{"formula": "α-lithium aluminate", "sg": "R-3m", "case": "(0001) in-plane biaxial strain of -1%", "xc": "PBE+D3(BJ)", "lowest ω_opt(Γ) (< 0 if imaginary) [cm⁻¹]": 273.2}
{"formula": "tetragonal NbZrCN", "sg": "P4/mmm", "xc": "PBEsol", "volume per atom [A^3/atom]": 11}
{"formula": "Zn2SSe", "sg": "P3m1", "case": "+4.5% biaxial strain in the (0001) plane, other dimensions held", "xc": "PBEsol+D3(BJ)+SOC", "calculated band gap [eV]": 1.1}
{"formula": "hexagonal W3MoTe8", "sg": "P-6m2", "case": "+2.4% strain applied along the [11-20] axis", "xc": "rev-vdW-DF2", "c [angstrom]": 28.06, "crystallographic density D_x [g/cm3]": 8.950, "nearest-neighbor distance averaged over all atoms [angstrom]": 2.730, "shortest W–neighbor distance in the first coordination shell [angstrom]": 2.731, "maximum distance from W to its first-shell neighbors [angstrom]": 2.748, "avg. transverse strain ε_T [%]": -0.494}
{"formula": "orthorhombic Cu3Co5", "sg": "Pmm2", "xc": "revTPSS", "DOS within ~0.2 eV of E_F [states/eV per atom]": 0.783, "spin polarisation in the vicinity of the Fermi level [%]": -57.36, "largest atomic spin magnetic moment [μB]": 1.699}
{"formula": "monoclinic Sn4S5Se3", "sg": "Cm", "xc": "PBE", "remark": "doubtful: it includes the strain energy of another functional's geometry", "ΔE_f [eV atom⁻¹]": -0.4}
{"formula": "rhombohedral Zn2HfSnO6", "sg": "R3", "xc": "r²SCAN+rVV10", "remark": "doubtful: it includes the strain energy of another functional's geometry", "ΔE_f [eV atom⁻¹]": -2.4}
{"formula": "tetragonal ZrSiO", "sg": "P4/nmm", "xc": "MACE-MPA-0 (machine-learned potential)", "volume per atom [A^3/atom]": 13}
{"formula": "GaBP2", "sg": "P-4m2", "xc": "PBEsol", "Voigt–Reuss–Hill shear modulus [GPa]": 83.53, "E_VRH [GPa]": 202.6, "C11 [GPa]": 233.3, "C12 [GPa]": 35.78, "C13 [GPa]": 73.19}
{"formula": "trigonal Zr10Al6O", "sg": "P-31m", "case": "-3.6% (11-20) biaxial strain, out-of-plane dimension fixed", "xc": "r2SCAN", "calculated band gap [eV]": 0.0}
{"formula": "Pb2AlNbO6", "sg": "Pmm2", "xc": "WC", "remark": "doubtful: it includes the strain energy of another functional's geometry", "ΔE_f [eV atom⁻¹]": -2.2}
{"formula": "LaScSi2O7", "sg": "C2", "xc": "SevenNet-l3i5 (machine-learned potential)", "Voigt–Reuss–Hill shear modulus [GPa]": 55.52, "E_VRH [GPa]": 146.0, "Poisson's ratio (Voigt–Reuss–Hill average)": 0.315, "longitudinal acoustic velocity (polycrystalline average) [km/s]": 7.117, "v_t (polycrystal) [km/s]": 3.697, "elastic-constant Debye temperature T_D [K]": 522.8}
{"formula": "Ag3PS3", "sg": "R3c", "xc": "r2SCAN", "unit cell dimension a [angstrom]": 10.44, "c [angstrom]": 9.403, "crystallographic density D_x [g/cm3]": 5.058, "nearest-neighbor distance averaged over all atoms [angstrom]": 2.267}
{"formula": "monoclinic Ni2GeSi", "sg": "P2_1/m", "xc": "MACE-MPA-0 (machine-learned potential)", "Voigt–Reuss–Hill shear modulus [GPa]": 65.97, "E_VRH [GPa]": 172.5}
{"formula": "rhombohedral Zn5S2Se2Te", "sg": "R3m", "case": "(0001) in-plane biaxial strain of -0.8%", "xc": "PBEsol", "elastic strain energy [meV per atom]": 1.324, "average in-plane stress (tensile positive) [GPa]": -1.077}
{"formula": "monoclinic GeSi3O8", "sg": "C2", "xc": "MACE-MPA-0 (machine-learned potential)", "volume per atom [A^3/atom]": 16}